At the DFT (r2SCAN) level, HfZr5N4 (C2/m) (temperature: 1000, phases: crystal) shows a V_cryst (AIMD, 1000 K) of 14.80 Å3/atom.